First-principles data

Formula & Symmetry & Case & Functional & Remark & Result \\
\hline
MgPSe2S & C2/m & - & r2SCAN+rVV10 & - & total magnetic moment per atom 0.0 μB/atom \\
cubic ErNi4In & #216 & Be_i center & DFT (r2SCAN) & 4f moments left out & Be–host binding energy for a single guest atom -2.00 eV; relaxation volume of one Be interstitial 13.5 Å3; change in total magnetization of the cell upon insertion of one Be atom 0.00 μB \\